First-principles data

With PBEsol on HSE06 geometries, we obtain for a Mn_Sn center in rutile tin dioxide (P42/mnm) (charge +1, spin 2, about C2v symmetry, nucleus: Sn with 6 O at 2.02 to 2.25 Å, 3.94 Å from the atom with the most spin, mean of 2 alike) (remark: the isotropic part lacks core polarization) an a_iso(¹¹⁹Sn) of 23.8 MHz and an axial component b of the tin-119 hyperfine tensor (A∥ = A_iso + 2b) of 0.52 MHz.